First-principles data

| formula | space group | theory | volume [Å3/atom] |
|---|---|---|---|
| MoHfRb$_2$N$_4$ | I-4, tetragonal | r²SCAN | 19.6 |